Calculated properties

* orthorhombic CdAs (Pbca): PET-OMat-S (machine-learned potential) formation energy -0.08 eV per atom
* cubic Ag3Pd (Pm-3m): RPBE (remark: doubtful: it includes the strain energy of another functional's geometry) formation energy -0.04 eV per atom
* monoclinic KH2P (P21/m): PBE formation energy -0.28 eV per atom
* monoclinic SnGeSiN4 (P21/m): PET-OMat-S (machine-learned potential) formation energy -0.28 eV per atom
* monoclinic Y2O3 (P21/m): PBEsol formation energy -3.63 eV per atom; vs experiment: Y2O3 (C-type (bcc), Ia-3): formation enthalpy -1906 kJ/mol, or -3.9501 eV/atom (298.15 K)
* FeBiI (Pmn21): PET-OMat-S (machine-learned potential) formation energy 0.16 eV per atom
* ZnSiN2 (R3m): optB88-vdW (remark: doubtful: it includes the strain energy of another functional's geometry) formation energy -0.77 eV per atom
* hexagonal SrAlGe (P-6m2): r2SCAN+SOC formation energy -0.56 eV per atom